Simulation summary

Compound	Symmetry	Case	Method	Remark	Result
reaction Rh(acac)3* → Rh(CH3C(O)CHC(CH2)O)(acac)2* + H* on Rh(111) precovered with 7.6 H per nm²	-	1.57 nm² cell, acac: acetylacetonate	harmonic transition-state theory on RPBE//rev-vdW-DF2	may be too fast, as any rise to the separated fragments isn't counted; the reactant is unbound in this method, so this means little	log10 of the forward rate coefficient in s⁻¹ at 200 °C 6.6; log10 of the forward rate coefficient in s⁻¹ at 300 °C 7.7; log10 of the forward rate coefficient in s⁻¹ at 400 °C 8.5
CH3CH2CH2 adsorbed on the Si/Ti-terminated Ti5Si3(0001) surface	-	-	RPBE//rev-vdW-DF2	the same calculation in rev-vdW-DF2 missed its lab check; its magnetic state may differ from rev-vdW-DF2's; the program warned about an electronic state	ΔE_f [CH4(g)/H2(g) reference] 1.56 eV
NEt3 adsorbed on bare Cu2O(111)	-	intact molecule, surface coverage 0.81 nm^-2	r2SCAN+rVV10	-	q_ads (Bader, net) 0.12 e; shift in the local vacuum level above the surface upon adsorption -1.08 eV
hydrogen-terminated silicon (100)-(2×1) with one hydrogen atom at each end of every dimer	-	band of the umbrella of CH3 bonded to Si (3 modes per cell) at the reacting site after the step Si-H* + SiMe3Cl → Si-SiMe3* + HCl, 1.2 nm² supercell	r2SCAN+rVV10	not checked against measurements; this method's intensities are noisy on Si and Ge, and weak ones by twofold or more; the product may have lower forms	infrared intensity per cell for polarization perpendicular to the surface 4.1 km/mol
Li8Pb3	R-3m	DFT-r2SCAN optimised crystal structure	r2SCAN + Boltzmann transport with a constant mean free path	this method missed its lab check; the bands' parts of the mean Hall coefficient nearly cancel, so unequal scattering could change even its sign; so anisotropic that a polycrystal's value can lie far from the mean	single-band carrier concentration at 295 K from the absolute value of the mean R_H 4.96 ×10²² cm⁻³; Hall mobility μ_H at 295 K per nanometer of mean free path 0.510 cm² V⁻¹ s⁻¹
Lu-doped rocksalt Ga0.75Sc0.25N with 16.7% of the cation sites substituted	-	0 GPa, Ga28Sc12Lu8N48 quasirandom supercell, single configuration	r2SCAN+rVV10	-	volume per cation site 21.21 Å3
gaseous W(O)Me	-	name: methyloxotungsten	ωB97X-D3(BJ)	-	zero-point vibrational energy 1.005 eV; smallest harmonic wavenumber 114 1/cm; ω_max (harmonic) 3146 1/cm
a-GaZnO (Ga:Zn = 1:2)	-	O atom (bonded to 2 Ga and 1 Zn; to 2 Ga and 2 Zn without the defect; 2.26 Å from the defect) at an O vacancy holding two H (charge +2; as one H on metal and a hydroxyl; the missing O was bonded to 1 Ga and 3 Zn; nearest metals Ga at 1.9 Å, Zn at 1.9 Å, Zn at 2.1 Å, Zn at 2.8 Å and Zn at 3.3 Å)	LAK on r2SCAN geometries	such values missed their lab check; a learned potential made the glass; the sign means little, as η is near 1	¹⁷O C_Q 3.36 MHz
Ir	Fm-3m	La on Ir's site	r²SCAN	-	ΔV_rel, 216-site supercell 13.3 Å3; shortest defect–Ir distance 2.82 angstrom; net atomic charge of the La defect atom from Bader analysis 1.28 e
LiRuGa2	Fm-3m	(110) top surface, current in that plane and perpendicular to [1-10], single crystal with fully diffuse surfaces	r2SCAN + a Boltzmann size-effect model	not checked against measurements; its bulk resistivity comes from a calculation that missed its lab check	resistivity of a 5 nm wide square wire at 295 K 41.9 μΩ cm; resistivity of a 10 nm wide square wire at 295 K 32.3 μΩ cm; resistivity of a 20 nm wide square wire at 295 K 27.5 μΩ cm
diamond-cubic Ge	-	substitutional selenium atom, μ_tot(q = +2) = 0 μB, μ_tot(q = +1) = 1 μB	DD-r2SCAN	such values missed their lab check	photoluminescence linewidth at 0 K for recombination of a conduction-band electron with the defect in charge state +2 0.05 eV; free-to-bound emission linewidth at 0 K (hole capture in charge state +1) 0.05 eV
gaseous [Ti(nPr)4]2	-	-	PBE0-D3(BJ)	-	magnitude of the dipole moment 0.33 D; energy of the highest-lying occupied molecular orbital -6.80 eV; theoretical H-L gap 5.63 eV; ZPE 1933.3 kJ/mol; S⦵(298 K) 1063 J/(mol K); harmonic vibrational frequency of the most intense IR band 3036 1/cm
Mo(P) Σ3 (111)/[1-10] symmetric tilt grain boundary, bcc Mo host with P at the boundary	-	most stable interstitial site, solute coverage of 1 atom per 0.69 nm²	r²SCAN	this method missed its lab check	segregation energy relative to a substitutional site in bulk Mo (negative = favorable segregation) -1.83 eV
a-InGaZnO4 at a low density of 5.53 g/cm³	-	In atom (bonded to 6 O at 2.04 to 2.61 Å), pristine, quenched model 7	r²SCAN	such values missed their lab check, which had only other elements; a learned potential made the glass	¹¹⁵In C_Q 183 MHz; asymmetry parameter η of the electric field gradient tensor 0.82
Tl-doped Si (Fd-3m, 7.7×10²⁰ cm⁻³, 1.56 at.% substitutional Tl)	-	periodic dopants in charge state q = 0, undoped lattice parameters from r2SCAN, w/o SOC	TASK on r2SCAN geometries	not checked against measurements	valence band edge shift due to doping (lowest split component) -0.698 eV; weight of the lowest split VBM level in the spectral function 18 %; doping-induced shift of the second-lowest VBM-derived level 0.252 eV; share of the valence-band-edge spectral weight in the second-lowest split level 80 %
NH2NH* → NH2* + NH* on Ru(10-11)	-	-	harmonic transition-state theory on RPBE//rev-vdW-DF2	-	log10 of the forward rate coefficient in s⁻¹ at 200 °C 9.0; log10 of the forward rate coefficient in s⁻¹ at 300 °C 9.8; log10 of the forward rate coefficient in s⁻¹ at 400 °C 10.4; log10 of the backward rate constant in site⁻¹ s⁻¹ at 300 °C and unit coverages -6.5